- AgCuZn3 (space group P3m1), (11-20) surface, 6.4 Å film: DFT (PBE) (remark: doubtful) electronic DOS in a window of about ±0.2 eV centered on the Fermi energy 0.477 states/eV per atom
- BiSb$_3$O$_4$Br$_4$, ultrathin sheet: DFT-LDA (remark: doubtful) ionization energy 6.7 eV
- H$_2$Mg$_2$SiO$_5$ (space group Cm), neutral missing hydrogen atom (V$_{H}$) (site 1 of 2), 40 atoms per supercell: hybrid DFT (HSE06) (remark: doubtful: a label or description may not fit the structure that was computed) computed max. energy gap near E$_F$ 4.006 eV, computed HOMO-LUMO energy gap ΔE$_{HL}$ 1.588 eV, maximum local spin moment 0.771 Bohr magnetons
- Pb3Sn2Se3S2 (space group Cm): hybrid DFT (HSE06) (remark: doubtful: it includes the strain energy of another functional's geometry) Pb$_3$Sn$_2$S$_5$–Pb$_3$Sn$_2$Se$_5$ mixing energy (C2/m endmembers as reference) 1.676 meV per atom